Calculations on protactinium monocarbide [Pmm2, orthorhombic] with r²SCAN+rVV10 yield a formation energy per atom of -0.27 eV/atom.
Calculations on cesium permanganate [F-43m, cubic] with r2SCAN yield a magnetic moment of 0.00 Bohr magnetons per atom.
With RPBE, we obtain for the (001) surface of Gd2Cu2In [P4/mbm] a RPBE dissociative adsorption energy of CH₄ (adjacent fragments) of -0.34 eV.
With r2SCAN, we obtain for Cd₅Ti₄N₃ [P6₃/mmc, hexagonal] a V/N of 14.6 Å^3/atom.